| compound | symmetry | theory | main component V$_{zz}$ of the EFG tensor at Ca [×10²¹ V/m²] | EFG asymmetry parameter η at the Ca site | magnitude of the Ca quadrupole coupling constant [MHz] | Ca NQR frequency ν$_{NQR}$ (highest line) [MHz] | main component V$_{zz}$ of the EFG tensor at W [×10²¹ V/m²] | EFG asymmetry parameter η at the W site |
|---|---|---|---|---|---|---|---|---|
| BaSrCaWO$_{6}$ | P222, No. 16 | r2SCAN meta-GGA | 0.198 | 0.96 | 0.195 | 0.038 | 1.36 | 0.99 |